DFT results

* Ga1 P1 Rh5 (P4/mmm, #123): r2SCAN mean atomic volume 13.9 Å^3/atom
* Li2SiWO6 (R3): HSE06 calculated band gap 4.64 eV
* C₄H₉NO₂Se (P-1, #2), +1% uniaxial strain parallel to [010]: rVV10 calculated band gap 3.56 eV
* Pb3 S4 Sn1 (C2/c, #15): PBEsol mean atomic volume 25.1 Å^3/atom
* YRhP (I41md): vdW-DF3-opt2 formation enthalpy -1.30 eV atom⁻¹
* Ta2NbMo3 (P4/mmm): PET-OMat-S (machine-learned potential) mean atomic volume 16.9 Å^3/atom
* fcc Ar (Fm-3m, #225), (111) in-plane biaxial strain of -0.8%: SCAN+rVV10 (remark: doubtful) directional harmonic mean hole mass ⟨1/m_h*⟩⁻¹ 2.240 m_e
* TiNiCo2 (P4/mmm), on the lattice of TiRhCo2: r2SCAN (remark: doubtful) magnetization M 0.45 μ_B/atom
* F1 O4 Rb1 S1 (P-1, #2): PBEsol (remark: doubtful) directional harmonic mean hole mass ⟨1/m_h*⟩⁻¹ 6.909 m_e
* Ca2 O5 Sc2 (Pbam, #55), P = 6 GPa: ωB97X calculated band gap 10.30 eV
* 1T-TiS₂ (P-3m1, #164): rev-vdW-DF2 density of states within about 0.2 eV of the Fermi energy 0.180 states/eV per atom, mean carrier speed at the Fermi energy 2.914 10⁵ m/s
* Ba1 Cu1 In1 S3 (Cmcm, #63): WC (remark: doubtful) directional harmonic mean hole mass ⟨1/m_h*⟩⁻¹ 0.732 m_e